1. adsorbate-free Ir (111) facet, surface Ir atom (bonded to 9 Ir, and to S of the adsorbate; 0.1 Å above the adsorbate-free surface's top heavy atom; one of 3 alike) beside adsorbed atomic S, coverage 0.98 per nm²: r2SCAN ΔSCF on r2SCAN+rVV10 geometries Ir 4f7/2 binding energy (referenced to the Fermi level, calibrated to one measured line) 60.56 eV, Ir 4f7/2 relative binding energy (substrate line set to zero) -0.25 eV, Ir 4f7/2 XPS shift due to initial-state effects, measured from the substrate's own peak -0.33 eV, final-state relaxation term in BE(Ir 4f7/2) − BE(substrate Ir 4f7/2) 0.08 eV